Relaxed structures from a DFT study of these cases:
- an N vacancy with added H near the interface of SiO2 on the polar faces of GaN
- an N vacancy near the interface of SiO2 on the polar faces of GaN

They can include metastable forms and reference structures, such as a clean host or a free molecule. Learned potentials proposed many of the starting structures, and made any amorphous part.

A periodic cell (Ga79H7N74O73Si33, charge -1, net moment 1 μB), relaxed in r2SCAN:
266
Lattice="11.4786 0 0 -0.4415 11.4701 0 0.483 -0.349 25.1699" pbc="T T T"
N 2.306 8.867 0.421
N 8.465 7.222 0.494
N 4.604 11.131 0.591
N 9.39 4.194 0.669
N 6.252 4.895 0.711
N 3.222 5.747 0.682
N 0.124 6.495 0.69
N 5.418 8.038 0.656
N 1.896 0.479 0.84
N 1.019 3.48 0.828
N 10.717 9.586 0.815
N 7.733 10.378 0.83
N 10.327 1.2 0.888
N 7.21 1.93 0.859
N 4.109 2.733 0.938
Ga 8.022 5.445 1.238
Ga 10.266 7.755 1.238
Ga 4.08 9.365 1.212
Ga 11.134 4.754 1.338
Ga 4.997 6.226 1.33
Ga 1.886 7.077 1.251
Ga 7.203 8.571 1.312
Ga 1.036 10.107 1.32
Ga 6.768 0.128 1.389
Ga 3.727 0.896 1.35
Ga 8.985 2.441 1.414
Ga 2.771 4.013 1.422
Ga 0.571 1.72 1.501
Ga 5.887 3.185 1.475
Ga 9.462 10.907 1.498
N 8.07 5.507 3.214
N 1.91 7.067 3.227
N 10.27 7.796 3.218
N 4.108 9.334 3.208
N 6.771 0.132 3.343
N 3.69 0.899 3.322
N 11.17 4.742 3.287
N 4.982 6.286 3.256
N 7.201 8.556 3.256
N 1.035 10.087 3.277
N 0.592 1.695 3.417
N 8.964 2.443 3.357
N 5.879 3.176 3.379
N 2.781 3.993 3.351
N 9.429 10.865 3.417
Ga 9.399 4.246 3.914
Ga 6.295 4.997 3.884
Ga 3.228 5.79 3.934
Ga 0.134 6.542 3.894
Ga 8.524 7.279 3.897
Ga 5.432 8.06 3.916
Ga 2.366 8.831 3.927
Ga 1.923 0.395 3.97
Ga 10.296 1.191 4.039
Ga 7.209 1.918 4.009
Ga 4.101 2.692 3.988
Ga 1.014 3.494 3.996
Ga 10.754 9.557 3.952
Ga 7.651 10.323 3.986
Ga 4.562 11.093 3.963
N 9.415 4.249 5.844
N 6.251 4.988 5.78
N 8.539 7.287 5.847
N 1.913 0.4 5.919
N 7.208 1.934 5.945
N 4.097 2.699 5.93
N 1.016 3.483 5.924
N 3.245 5.782 5.875
N 0.153 6.546 5.856
N 5.464 8.052 5.886
N 2.384 8.844 5.885
N 10.766 9.578 5.899
N 7.663 10.319 5.94
N 4.58 11.1 5.923
N 10.297 1.193 5.984
Ga 8.035 5.49 6.403
Ga 5.879 3.24 6.548
Ga 2.781 4.01 6.541
Ga 11.16 4.764 6.531
Ga 1.931 7.053 6.505
Ga 10.291 7.801 6.547
Ga 6.795 0.142 6.583
Ga 3.681 0.905 6.551
Ga 0.611 1.694 6.577
Ga 8.963 2.507 6.578
Ga 5.018 6.264 6.554
Ga 7.235 8.524 6.597
Ga 4.156 9.313 6.577
Ga 1.042 10.091 6.572
Ga 9.438 10.845 6.569
H 7.556 5.22 7.875
N 1.986 7.065 8.432
N 6.837 0.137 8.537
N 3.687 0.905 8.498
N 0.633 1.697 8.543
N 8.952 2.614 8.512
N 5.861 3.215 8.495
N 2.773 4.025 8.478
N 11.196 4.765 8.463
N 5.04 6.259 8.521
N 10.343 7.854 8.483
N 4.203 9.312 8.549
N 1.071 10.111 8.541
N 9.466 10.874 8.517
N 7.313 8.448 8.562
Ga 0.208 6.564 9.013
Ga 10.268 1.259 9.058
Ga 4.087 2.733 9.066
Ga 1.017 3.52 9.142
Ga 2.394 8.814 9.138
Ga 4.606 11.141 9.119
Ga 1.954 0.406 9.199
Ga 7.214 1.984 9.153
Ga 9.353 4.506 9.229
Ga 3.27 5.786 9.17
Ga 5.546 7.994 9.22
Ga 10.787 9.582 9.206
Ga 7.732 10.288 9.187
Ga 6.323 4.971 9.309
Ga 8.662 7.063 9.28
N 0.252 6.549 10.892
N 10.295 1.197 10.962
N 4.031 2.766 10.952
N 7.164 1.957 11.108
N 3.271 5.795 11.093
N 2.415 8.826 11.089
N 7.771 10.363 11.133
N 4.573 11.163 11.093
N 0.976 3.506 11.158
N 9.412 4.199 11.181
N 5.526 8.051 11.249
N 10.833 9.509 11.217
N 1.973 0.425 11.286
N 8.565 7.291 11.303
N 6.216 4.949 11.389
Ga 0.545 1.678 11.517
Ga 4.178 9.352 11.47
Ga 11.149 4.871 11.649
Ga 6.838 0.156 11.718
Ga 3.795 1.053 11.739
Ga 8.959 2.419 11.74
Ga 10.394 7.638 11.706
Ga 9.561 10.892 11.731
Ga 5.756 3.116 11.774
Ga 2.784 4.032 11.779
Ga 8.044 5.456 11.829
Ga 1.936 7.023 11.781
Ga 7.31 8.623 11.933
Ga 1.111 10.047 11.903
Ga 4.933 6.284 12.014
O 10.723 6.016 13.139
O 4.875 2.009 13.223
O 10.744 0.029 13.334
H 2.765 3.969 13.306
H 1.765 6.942 13.294
O 6.13 11.229 13.44
O 8.87 1.894 13.477
O 8.224 5.297 13.624
O 7.401 8.928 13.738
O 1.418 9.705 13.65
O 4.74 6.436 13.839
Si 9.714 0.814 14.332
Si 9.655 5.554 14.285
Si 6.977 10.317 14.46
Si 4.944 2.395 14.821
O 6.042 3.61 14.889
O 10.141 4.206 15.015
O 3.077 8.076 15.044
Si 2.302 9.493 14.961
O 3.44 10.664 14.967
O 8.294 11.148 14.975
Si 3.871 6.673 15.175
O 3.495 2.888 15.339
O 9.642 6.793 15.336
O 2.776 5.458 15.358
O 10.551 1.611 15.481
O 0.968 3.425 15.724
O 5.95 10.141 15.72
O 5.408 1.166 15.755
Si 2.47 3.982 15.949
Si 10.873 3.127 15.957
Si 4.643 11.057 15.985
O 7.34 5.821 16.061
Si 6.759 4.29 16.177
O 1.423 9.63 16.299
Si 8.499 6.916 16.456
O 4.738 6.753 16.59
O 7.884 3.271 16.722
O 8.13 8.486 16.67
O 10.401 9.905 16.88
O 5.602 4.405 17.317
O 10.331 3.272 17.503
O 2.625 4.058 17.538
Si 0.401 9.628 17.515
Si 8.924 9.642 17.498
O 4.135 10.813 17.501
O 7.969 10.928 17.72
Si 5.239 5.889 17.887
O 9.085 6.452 17.895
Si 8.795 3.161 18.066
O 0.462 8.197 18.3
O 0.823 10.823 18.548
O 6.569 6.382 18.725
O 8.516 1.784 18.853
Si 2.698 4.843 18.927
Si 4.782 -0.155 19.022
Si 7.912 0.297 19.024
O 4.039 5.76 18.961
O 9.297 9.185 19.019
O 8.346 4.329 19.111
O 1.414 5.81 19.137
Si 8.109 5.936 19.082
O 6.321 0.303 19.175
O 3.887 1.181 19.263
Si 0.951 7.301 19.562
O 2.777 3.655 20.003
O 3.935 10.077 20.011
Si 1.107 -0.15 20.089
O 2.241 8.02 20.218
Si 3.048 2.099 20.312
O 1.581 1.374 20.359
Si 9.351 10.093 20.367
O 8.049 11.046 20.366
O 8.574 6.591 20.478
O 10.598 11.115 20.491
O 11.206 7.124 20.633
Si 2.802 9.361 20.933
O 1.568 10.4 21.06
Si 9.75 7.352 21.293
O 9.445 8.935 21.476
O 3.943 2.19 21.653
O 5.355 0.04 22.312
O 3.222 8.928 22.447
Si 4.834 1.477 22.781
O 9.67 6.758 22.823
O 5.73 8.971 23.366
O 6.051 2.246 23.535
O 4.925 4.481 23.469
O 11.071 4.592 23.506
O 2.333 5.062 23.516
O 1.111 7.661 23.498
O 9.797 2.227 23.587
O 8.371 4.404 23.597
O 6.983 6.573 23.632
O 1.135 1.198 23.712
O 7.798 -0.241 23.776
O 4.286 6.92 23.774
O 8.317 8.649 23.821
Si 2.284 8.709 23.773
Ga 5.61 10.708 23.765
O 9.923 10.657 23.8
O 3.709 1.033 23.931
Ga 6.609 4.011 23.937
Ga 0.764 5.905 23.904
Si 8.534 7.065 23.933
O 1.644 10.211 23.864
Si 9.802 3.767 24.017
Ga 10.872 0.895 24.09
Si 3.781 5.392 24.057
Si 5.743 7.575 24.058
Si 8.457 10.183 24.231
Si 2.32 0.287 24.253
H 7.674 1.53 25.004
H 1.513 3.065 24.975
H 11.146 9.366 24.97
H 4.649 2.399 25.092

A periodic cell (Ga79H7N74O73Si33), relaxed in r2SCAN:
266
Lattice="11.4786 0 0 -0.4415 11.4701 0 0.483 -0.349 25.1699" pbc="T T T"
N 2.338 8.855 0.422
N 8.49 7.209 0.498
N 4.623 11.124 0.605
N 9.412 4.187 0.683
N 6.283 4.888 0.738
N 3.261 5.737 0.711
N 0.153 6.49 0.701
N 5.44 8.014 0.687
N 1.925 0.475 0.837
N 1.05 3.471 0.826
N 10.742 9.575 0.811
N 7.745 10.363 0.837
N 10.344 1.195 0.887
N 7.219 1.934 0.894
N 4.154 2.731 0.966
Ga 1.919 7.069 1.248
Ga 10.286 7.744 1.235
Ga 4.105 9.356 1.215
Ga 11.161 4.741 1.329
Ga 8.047 5.439 1.256
Ga 7.228 8.554 1.321
Ga 1.065 10.101 1.297
Ga 6.786 0.122 1.391
Ga 3.753 0.896 1.354
Ga 9.002 2.433 1.417
Ga 2.8 3.999 1.428
Ga 5.035 6.205 1.379
Ga 0.592 1.711 1.484
Ga 5.917 3.205 1.54
Ga 9.48 10.898 1.478
N 8.099 5.5 3.244
N 1.943 7.053 3.227
N 10.288 7.784 3.225
N 4.126 9.324 3.217
N 3.716 0.907 3.334
N 11.192 4.722 3.28
N 5.032 6.253 3.325
N 7.22 8.537 3.276
N 1.062 10.083 3.258
N 6.781 0.127 3.35
N 0.609 1.68 3.404
N 8.974 2.432 3.368
N 2.804 3.98 3.359
N 9.437 10.851 3.4
N 5.909 3.216 3.456
Ga 9.42 4.236 3.917
Ga 3.253 5.772 3.94
Ga 0.165 6.52 3.857
Ga 8.543 7.261 3.923
Ga 5.444 8.051 3.927
Ga 2.38 8.822 3.915
Ga 10.778 9.561 3.906
Ga 1.946 0.39 3.953
Ga 10.313 1.173 4.009
Ga 7.216 1.908 4.018
Ga 4.126 2.696 4.015
Ga 1.037 3.475 3.977
Ga 6.377 5.015 4.025
Ga 7.66 10.313 3.973
Ga 4.572 11.087 3.962
N 9.451 4.207 5.843
N 0.18 6.513 5.822
N 1.933 0.398 5.907
N 1.044 3.451 5.907
N 3.262 5.757 5.884
N 8.565 7.275 5.892
N 5.448 8.044 5.901
N 2.376 8.833 5.878
N 10.79 9.591 5.852
N 7.651 10.303 5.935
N 4.569 11.095 5.926
N 10.307 1.153 5.956
N 7.187 1.92 5.958
N 4.13 2.716 5.969
N 6.407 5.037 5.998
Ga 10.348 7.811 6.415
Ga 0.613 1.671 6.55
Ga 8.963 2.448 6.511
Ga 11.201 4.725 6.487
Ga 1.943 7.039 6.485
Ga 9.432 10.812 6.53
Ga 6.778 0.125 6.579
Ga 3.686 0.913 6.556
Ga 5.905 3.257 6.605
Ga 2.78 3.995 6.561
Ga 5.008 6.264 6.593
Ga 7.218 8.509 6.579
Ga 4.135 9.315 6.563
Ga 1.05 10.1 6.551
Ga 8.228 5.49 6.67
N 8.9 2.49 8.439
N 11.173 4.715 8.431
N 1.9 7.065 8.413
N 10.442 7.899 8.36
N 6.772 0.125 8.541
N 3.655 0.926 8.508
N 0.587 1.661 8.507
N 2.7 3.998 8.504
N 4.846 6.281 8.538
N 4.099 9.337 8.539
N 1.032 10.128 8.53
N 9.413 10.809 8.484
N 5.856 3.3 8.566
H 9.479 7.694 8.604
N 7.173 8.46 8.551
Ga 10.237 1.192 8.994
Ga 9.321 4.335 8.96
Ga 0.163 6.506 8.97
Ga 7.152 1.966 9.148
Ga 4.048 2.746 9.095
Ga 2.312 8.807 9.131
Ga 4.539 11.14 9.131
Ga 1.911 0.42 9.218
Ga 0.956 3.443 9.178
Ga 3.125 5.769 9.194
Ga 5.361 8.021 9.213
Ga 10.775 9.621 9.199
Ga 7.668 10.273 9.172
Ga 7.773 6.765 9.427
Ga 6.099 5.056 9.456
N 0.145 6.523 10.832
N 10.175 1.178 10.869
N 3.92 2.739 10.977
N 9.243 4.238 10.95
N 7.066 1.943 11.096
N 3.134 5.758 11.128
N 2.315 8.793 11.08
N 7.694 10.333 11.119
N 4.487 11.139 11.114
N 0.825 3.424 11.195
N 10.74 9.486 11.219
N 1.873 0.398 11.272
N 8.413 7.208 11.254
N 5.408 8.03 11.257
Ga 11.007 4.833 11.541
N 6.061 4.892 11.481
Ga 4.066 9.335 11.5
Ga 8.871 2.432 11.613
Ga 10.256 7.587 11.605
Ga 6.759 0.14 11.694
Ga 3.685 1.02 11.746
Ga 0.374 1.566 11.695
Ga 9.485 10.904 11.663
Ga 5.639 3.063 11.823
Ga 2.641 3.982 11.81
Ga 1.802 7.002 11.785
Ga 7.907 5.375 11.862
Ga 7.199 8.601 11.916
Ga 1.044 10.029 11.909
Ga 4.796 6.259 12.056
O 10.581 5.978 13.026
O 10.932 0.333 13.162
O 4.814 1.984 13.246
H 2.646 3.902 13.336
H 1.581 6.978 13.295
O 6.61 -0.171 13.439
O 8.956 2.043 13.394
O 8.186 5.137 13.621
O 7.37 8.931 13.702
O 1.453 9.79 13.651
O 4.701 6.452 13.866
Si 9.798 0.951 14.227
Si 9.606 5.528 14.254
Si 7.046 10.361 14.403
O 8.467 11.144 14.711
Si 4.925 2.398 14.839
O 6.013 3.622 14.875
O 3.554 10.609 14.938
O 10.193 4.264 15.036
O 3.002 8.059 15.032
Si 2.332 9.526 14.962
Si 3.826 6.682 15.203
O 9.566 6.822 15.231
O 3.482 2.885 15.363
O 2.752 5.454 15.367
O 10.543 1.665 15.468
O 6.092 10.238 15.722
O 5.418 1.183 15.769
O 0.979 3.419 15.776
Si 10.883 3.168 15.985
Si 2.474 3.984 15.985
O 7.294 5.875 16.01
Si 4.719 11.061 15.98
Si 6.739 4.332 16.147
O 1.477 9.725 16.303
Si 8.474 6.948 16.407
O 4.694 6.788 16.608
O 8.162 8.527 16.647
O 7.89 3.337 16.688
O 10.452 9.903 16.857
O 5.596 4.445 17.299
O 10.321 3.3 17.514
Si 0.447 9.648 17.515
Si 8.978 9.659 17.489
O 4.185 10.788 17.481
O 2.66 4.074 17.564
O 8.05 10.972 17.679
O 9.077 6.455 17.829
Si 5.233 5.92 17.892
Si 8.775 3.202 18.051
O 0.521 8.199 18.266
O 0.841 10.828 18.57
O 6.576 6.431 18.694
O 8.492 1.822 18.821
Si 4.814 -0.164 19.005
Si 7.946 0.315 18.988
Si 2.721 4.851 18.959
O 4.059 5.774 18.99
Si 8.114 5.973 19.047
O 9.347 9.211 19.01
O 6.356 0.281 19.14
O 8.327 4.365 19.097
O 3.923 1.176 19.246
O 1.43 5.81 19.157
Si 0.977 7.314 19.553
O 2.811 3.653 20.02
O 3.964 10.077 20.001
Si 1.142 -0.147 20.113
O 2.27 8.026 20.208
Si 3.097 2.095 20.311
O 8.088 11.076 20.333
O 1.631 1.373 20.377
O 8.594 6.632 20.432
Si 9.382 10.116 20.365
O 10.633 11.127 20.522
O 11.22 7.168 20.613
Si 2.837 9.358 20.929
O 1.604 10.396 21.075
Si 9.761 7.375 21.275
O 9.443 8.955 21.472
O 4.009 2.188 21.64
O 5.368 0.028 22.334
O 3.262 8.909 22.438
Si 4.869 1.478 22.791
O 9.675 6.754 22.796
O 5.747 8.96 23.413
O 4.952 4.461 23.497
O 11.092 4.598 23.524
O 1.147 7.654 23.499
O 6.091 2.233 23.554
O 9.816 2.229 23.596
O 8.396 4.415 23.619
O 2.361 5.04 23.555
O 6.999 6.559 23.647
O 1.152 1.18 23.713
O 7.818 -0.248 23.79
O 4.306 6.905 23.793
O 8.34 8.632 23.831
Si 2.326 8.697 23.765
O 9.94 10.645 23.814
Ga 5.629 10.701 23.78
O 3.728 1.062 23.938
Ga 0.796 5.902 23.91
Si 8.555 7.046 23.928
O 1.7 10.204 23.866
Si 9.825 3.767 24.028
Ga 6.638 4 23.958
Ga 10.886 0.888 24.083
Si 3.812 5.376 24.084
Si 5.763 7.556 24.085
Si 2.352 0.286 24.247
Si 8.471 10.167 24.235
H 7.655 1.554 25.038
H 1.553 3.063 24.972
H 11.167 9.347 24.964
H 4.725 2.403 25.121

A periodic cell (Ga79H7N74O73Si33), relaxed in r2SCAN:
266
Lattice="11.4786 0 0 -0.4415 11.4701 0 0.483 -0.349 25.1699" pbc="T T T"
N 2.312 8.843 0.431
N 8.47 7.197 0.498
N 4.603 11.107 0.6
N 9.397 4.172 0.682
N 6.26 4.876 0.735
N 3.234 5.728 0.708
N 0.132 6.479 0.694
N 5.419 8.007 0.678
N 1.903 0.454 0.844
N 1.034 3.455 0.826
N 10.721 9.555 0.816
N 7.731 10.352 0.836
N 10.333 1.171 0.885
N 7.199 1.915 0.874
N 4.124 2.715 0.96
Ga 8.028 5.425 1.245
Ga 10.266 7.727 1.238
Ga 4.081 9.343 1.215
Ga 11.15 4.731 1.321
Ga 1.892 7.057 1.258
Ga 7.206 8.545 1.313
Ga 1.038 10.083 1.317
Ga 6.766 0.106 1.383
Ga 3.73 0.878 1.352
Ga 8.985 2.407 1.394
Ga 2.78 3.99 1.431
Ga 5.008 6.199 1.363
Ga 0.576 1.696 1.49
Ga 5.893 3.18 1.514
Ga 9.466 10.877 1.488
N 8.079 5.48 3.239
N 1.908 7.04 3.243
N 10.262 7.764 3.229
N 4.097 9.313 3.217
N 6.758 0.112 3.342
N 3.689 0.889 3.333
N 8.958 2.396 3.341
N 11.189 4.715 3.272
N 4.997 6.252 3.306
N 7.195 8.529 3.268
N 1.026 10.062 3.281
N 0.594 1.667 3.41
N 5.883 3.186 3.428
N 2.789 3.971 3.364
N 9.427 10.824 3.411
Ga 9.422 4.195 3.858
Ga 3.226 5.767 3.947
Ga 0.128 6.513 3.893
Ga 8.517 7.258 3.905
Ga 5.419 8.046 3.923
Ga 2.354 8.809 3.93
Ga 1.923 0.368 3.966
Ga 10.3 1.149 4.008
Ga 7.2 1.893 4.002
Ga 4.104 2.676 4.01
Ga 1.023 3.462 3.982
Ga 6.324 4.991 3.958
Ga 10.749 9.522 3.953
Ga 7.641 10.306 3.971
Ga 4.551 11.074 3.963
N 9.463 4.157 5.775
N 1.909 0.368 5.921
N 7.182 1.916 5.941
N 1.033 3.443 5.914
N 6.337 5.01 5.924
N 3.242 5.762 5.894
N 0.123 6.512 5.87
N 8.502 7.259 5.881
N 5.424 8.05 5.894
N 2.35 8.821 5.892
N 10.742 9.524 5.912
N 7.633 10.308 5.928
N 4.551 11.09 5.926
N 10.304 1.129 5.956
N 4.112 2.7 5.965
Ga 8.157 5.429 6.363
Ga 8.962 2.421 6.5
Ga 11.181 4.709 6.495
Ga 1.904 7.031 6.508
Ga 9.413 10.795 6.548
Ga 6.759 0.127 6.576
Ga 3.663 0.899 6.565
Ga 0.606 1.659 6.557
Ga 5.89 3.237 6.592
Ga 2.773 3.993 6.559
Ga 4.995 6.277 6.589
Ga 10.249 7.761 6.571
Ga 7.182 8.532 6.588
Ga 4.108 9.313 6.576
Ga 1.01 10.068 6.579
H 8.572 5.101 7.918
N 8.928 2.428 8.434
N 11.177 4.699 8.447
N 1.88 7.052 8.436
N 6.752 0.174 8.535
N 3.647 0.94 8.517
N 0.604 1.662 8.514
N 5.909 3.356 8.542
N 2.728 4.019 8.499
N 4.931 6.314 8.542
N 10.124 7.721 8.529
N 7.145 8.588 8.548
N 4.087 9.347 8.549
N 9.413 10.795 8.498
N 0.97 10.082 8.555
Ga 10.274 1.145 9.012
Ga 0.107 6.525 9.007
Ga 7.155 1.992 9.144
Ga 4.095 2.783 9.08
Ga 9.456 4.143 9.083
Ga 2.302 8.801 9.145
Ga 4.533 11.155 9.135
Ga 1.903 0.394 9.226
Ga 1.003 3.444 9.185
Ga 3.183 5.788 9.191
Ga 5.409 8.06 9.219
Ga 10.688 9.494 9.212
Ga 7.649 10.352 9.183
Ga 8.268 7.166 9.333
Ga 6.336 5.2 9.369
N 10.209 1.2 10.887
N 0.189 6.541 10.874
N 3.973 2.781 10.96
N 9.312 4.246 10.997
N 7.104 1.983 11.094
N 3.191 5.786 11.118
N 2.346 8.814 11.092
N 7.713 10.386 11.135
N 4.517 11.169 11.121
N 0.877 3.437 11.2
N 1.912 0.42 11.28
N 8.484 7.307 11.319
N 5.451 8.072 11.255
N 10.769 9.503 11.251
N 6.158 4.976 11.385
Ga 4.096 9.362 11.495
Ga 11.082 4.852 11.593
Ga 6.778 0.185 11.713
Ga 3.727 1.067 11.742
Ga 0.413 1.581 11.705
Ga 8.899 2.443 11.656
Ga 10.325 7.619 11.691
Ga 9.516 10.922 11.682
Ga 5.694 3.144 11.77
Ga 2.695 4.015 11.802
Ga 7.976 5.47 11.816
Ga 1.859 7.019 11.796
Ga 7.23 8.652 11.944
Ga 1.073 10.052 11.915
Ga 4.864 6.294 12.018
O 10.652 5.972 13.079
O 10.96 0.353 13.182
O 4.851 2.051 13.223
H 2.685 3.949 13.327
H 1.649 6.982 13.305
O 8.986 2.062 13.428
O 6.642 -0.088 13.465
O 8.216 5.186 13.582
O 7.348 8.986 13.73
O 1.461 9.801 13.662
O 4.751 6.423 13.839
Si 9.833 0.968 14.254
Si 9.617 5.543 14.267
Si 7.054 10.42 14.427
O 8.493 11.17 14.743
Si 4.94 2.445 14.822
O 6.045 3.651 14.877
O 3.101 8.101 14.972
Si 2.363 9.537 14.956
O 3.549 10.662 14.951
O 10.148 4.271 15.075
Si 3.882 6.701 15.171
O 9.587 6.847 15.235
O 3.493 2.939 15.335
O 2.775 5.506 15.365
O 10.587 1.684 15.488
O 6.097 10.3 15.743
O 5.405 1.232 15.771
O 0.982 3.49 15.76
Si 10.895 3.195 16.002
Si 2.487 4.033 15.971
O 7.34 5.869 16.017
Si 4.715 11.111 15.992
Si 6.767 4.335 16.162
O 1.51 9.663 16.309
Si 8.502 6.961 16.417
O 4.745 6.808 16.581
O 7.9 3.324 16.712
O 8.177 8.538 16.659
O 10.48 9.9 16.863
O 5.616 4.461 17.305
O 10.341 3.31 17.536
Si 0.474 9.631 17.518
Si 9.004 9.665 17.497
O 4.186 10.823 17.491
O 2.669 4.102 17.552
O 8.089 10.986 17.692
O 9.106 6.468 17.84
Si 5.259 5.946 17.877
Si 8.794 3.207 18.07
O 0.525 8.19 18.285
O 0.879 10.818 18.563
O 6.598 6.452 18.686
O 8.516 1.83 18.85
Si 4.84 -0.162 19.021
Si 7.976 0.319 19.003
Si 2.749 4.872 18.95
O 4.073 5.814 18.965
Si 8.132 5.987 19.05
O 9.367 9.21 19.018
O 6.386 0.273 19.147
O 8.341 4.378 19.105
O 1.455 5.816 19.183
O 3.958 1.179 19.281
Si 0.986 7.315 19.575
O 2.869 3.671 20.007
O 3.995 10.065 20.005
Si 1.169 -0.129 20.096
O 2.262 8.052 20.236
O 1.628 1.406 20.329
Si 3.106 2.109 20.312
O 8.117 11.079 20.347
O 8.599 6.643 20.441
Si 9.41 10.116 20.371
O 10.666 11.122 20.515
O 11.228 7.152 20.631
Si 2.854 9.381 20.943
O 1.653 10.457 21.079
Si 9.77 7.375 21.286
O 9.469 8.957 21.483
O 3.967 2.187 21.675
O 5.366 0.026 22.321
O 3.256 8.93 22.46
Si 4.848 1.462 22.799
O 9.67 6.747 22.805
O 5.741 8.946 23.395
O 4.935 4.458 23.495
O 11.076 4.581 23.521
O 2.342 5.026 23.548
O 1.139 7.636 23.487
O 6.065 2.224 23.565
O 9.802 2.211 23.601
O 8.38 4.398 23.618
O 6.984 6.547 23.644
O 1.144 1.173 23.715
O 7.8 -0.261 23.791
O 4.285 6.898 23.79
O 8.324 8.622 23.828
Si 2.304 8.689 23.772
O 9.924 10.633 23.808
Ga 5.611 10.685 23.77
O 3.721 1.011 23.947
Ga 0.778 5.889 23.903
Si 8.54 7.037 23.927
O 1.649 10.183 23.875
Si 9.809 3.752 24.026
Ga 6.619 3.992 23.953
Ga 10.879 0.871 24.081
Si 3.79 5.368 24.079
Si 5.746 7.546 24.076
Si 8.457 10.158 24.233
Si 2.33 0.262 24.253
H 7.634 1.528 25.019
H 1.539 3.041 24.973
H 11.152 9.33 24.969
H 4.685 2.387 25.114
